HoHg3 (P63/mmc) by GGA-PBEsol → PBEsol gap of the bands other than f, at the valence in the Hubbard-I limit 0.0 eV